DFT results

compound, space group, method, compression modulus [GPa]
MnAlN2, I-42d, r²SCAN, 181
Li₂Bi₄Se₇, P3̄m1, r2SCAN+rVV10, 36
Cs₃AuPb₂Sn₂, Pmmn, r2SCAN+rVV10, 16
BaCaSn2Ge2, P-3m1, r²SCAN, 45
AgInCr₄Se₈, F4̄3m, r²SCAN, 72
ScTi₄Mn₂, I4/mmm, r²SCAN, 82
Sr₂CdO₂I₂, P2₁/c, r2SCAN+rVV10, 48
LuCuO₃, Pbcm, r2SCAN+U, 153
Mg₂VO₃, Pmma, r2SCAN+U, 172
AgNi₄O₅, C2/m, r2SCAN+U, 193
Mn5C2, C2/c, r²SCAN, 139
CdI2-type hafnium ditelluride, -, r2SCAN+rVV10, 27